DFT results

With DFT (PBEsol), we obtain for a platinum-for-chromium substitution in VCr (space group Pm-3m, no. 221) (1 in 16) a unit-cell parameter a of 2.887 Å, an average distance from the dopant site to its 8 nearest neighbors of 2.563 Å and a relative change in mean atomic volume of 1.044 %. With r2SCAN meta-GGA, we obtain for a neutral germanium vacancy (site 1 of 5) in ordered Si0.5Ge2.5N4 (space group Pm, no. 6) (28-atom cell) a calculated largest energy gap near the Fermi level of 1.123 eV and a calculated E_LUMO − E_HOMO of 0.563 eV. Calculations on an yttrium-for-thorium substitution in ThTc2Si2 (space group I4/mmm, no. 139) (under +1.6% of biaxial strain in the (001) plane (on the ordered crystal's own axes), 1 in 5) with DFT (PBEsol) yield a unit-cell parameter a of 4.259 Å, a unit-cell edge length c of 9.604 Å, an average distance from the dopant site to its 18 nearest neighbors of 3.266 Å and a relative change in mean atomic volume of -0.309 %. With DFT-LDA, we obtain for the BeZn3S3Se (11-20) surface (space group R3m, no. 160) (9.4 Å film) a calculated VBM–CBM gap of 2.5 eV. With PBE+D3, we obtain for the MgO (110) surface (space group Fm-3m, no. 225) (10.5 Å film) a calculated VBM–CBM gap of 2.1 eV. Measurements on bulk MgO (Fm-3m) find a band gap of 7.7 eV (direct, optical). Calculations on the hexagonal InGaO3 (10-10) surface (space group P6_3/mmc, no. 194) (5.8 Å film) with DFT (PBEsol) yield a surface energy of 0.9 J m⁻². With optB88-vdW, we obtain for RuRhO4 (space group P2_1/c, no. 14) a density of states within about 0.4 eV of the Fermi energy of 0.549 states/eV per atom. With DFT (PBE), we obtain for a neutral Pd vacancy in Cs2PdI6 (space group Fm-3m) (36-atom cell, from the pure elements) (remark: doubtful: it includes the strain energy of another functional's geometry) a formation energy E_f of 2.8 eV. Calculations on ordered Mg0.5Zn0.5Se (space group P3m1, no. 156) with GLLB-SC yield a m_h* (harmonic average over directions) of 0.417 m_0. Calculations on a sheet of Cd2ZnCl6 (space group C2/m) (1 layer) with HSE06@PBE yield a calculated minimum direct band gap of 5.393 eV. With DFT (PBE), we obtain for Al2WMo3 (space group P2/m) (remark: doubtful: it includes the strain energy of another functional's geometry) an energy relative to the composition-weighted average of WMo and AlMo in their P2/m forms of 15.31 meV atom⁻¹. With DFT (PBE), we obtain for SrAu5 (space group P6/mmm) a density of states within about 0.4 eV of the Fermi energy of 0.358 states/eV per atom.